{"compound": "monoclinic HfO2", "space_group": "P2_1/c, #14", "system": "F_O–La_Hf", "method": "hybrid DFT (HSE06)", "metastable (-/0) thermodynamic transition level above the valence band edge [eV]": 5.63, "metastable (-/0) thermodynamic transition level below the conduction band edge [eV]": 0.06, "metastable (2-/-) thermodynamic transition level above the valence band edge [eV]": 5.51, "metastable (2-/-) thermodynamic transition level below the conduction band edge [eV]": 0.18}